Computed values

We ran SevenNet-0 (machine-learned potential) on CeO (space group Fm-3m) (remark: without LO-TO splitting) and found that its highest-frequency Γ mode without LO–TO splitting is 249 1/cm. We ran REBO (force field) on an atomically thin sheet of MoS2 (-1.5% uniaxial strain along a shortest lattice vector) (remark: without LO-TO splitting) and found that its highest-frequency Γ mode without LO–TO splitting is 504 1/cm. We ran PBEsol on ZrWSe2Te2 (space group P2/m) (remark: without LO-TO splitting) and found that its highest-frequency Γ mode without LO–TO splitting is 256 1/cm. We ran PBE on Mg3ZnO4 (space group Pm-3m) (remark: without LO-TO splitting) and found that its highest-frequency Γ mode without LO–TO splitting is 506 1/cm.